DFT results

amorphous InGaZnO4 cooled from the melt at 3 K/ps, O atom (bonded to 1 In, 1 Ga and 1 Zn; 3.40 Å from the defect) at an O vacancy (charge 0; the missing O was bonded to 1 Ga and 2 Zn; nearest metals Ga at 1.4 Å, Zn at 1.8 Å, Zn at 1.9 Å, Ga at 2.9 Å and Ga at 3.0 Å) / LAK on r2SCAN geometries (remark: such values missed their lab check; a learned potential made the glass) / C_Q(¹⁷O) -4.46 MHz